Computed values

Calculations on an ordered monolayer of the sulfonic acid C4H10O3S (R-SO3H → RSO3* + H*, R = butyl, H* on a surface anion) on bare GaN(10-10) (4.06 molecules per nm², 2 per cell) with rev-vdW-DF2 (remark: not checked against measurements) yield a ΔE_rxn per molecule (vs uncoated surface + gas, negative if favourable) of -3.70 eV and an areal reaction energy ΔE/A (uncoated surface and gas as reference, ΔE < 0 favorable) of -15.0 eV/nm².